hafnia in Pca2$_1$, orthorhombic, N$_\text{O}$–Si$_\text{Hf}$ complex, charge 0, spin 1/2, on the O site with 3 Hf at a mean 2.10 Å, about C1 symmetry, nucleus: Hf with 6 O at 2.10 to 2.22 Å and 1 N at 2.24 Å, 2.24 Å from the atom with the most spin by HSE (remark: this charge is never the stable one; the electron may be partly the host's own; the isotropic part lacks core polarization) -> hafnium-177 hyperfine interaction tensor eigenvalue closest to zero -20.4 MHz, principal component of A(¹⁷⁷Hf) with the second-largest magnitude -21.1 MHz, hafnium-177 hyperfine interaction tensor eigenvalue farthest from zero -22.8 MHz
HfZrO4 in Pc, W on Hf's site next to interstitial O, polar orthorhombic phase, Hf and Zr in alternate (001) planes, charge +1, spin 1/2, about C1 symmetry, nucleus: Hf with 7 O at 2.02 to 2.25 Å, 3.14 Å from the atom with the most spin by HSE (remark: hardly checked against measurements for such a metal; this charge is never the stable one; the isotropic part lacks core polarization) -> hafnium-177 hyperfine interaction tensor eigenvalue closest to zero -3.15 MHz, principal component of A(¹⁷⁷Hf) with the second-largest magnitude -3.36 MHz, hafnium-177 hyperfine interaction tensor eigenvalue farthest from zero -3.67 MHz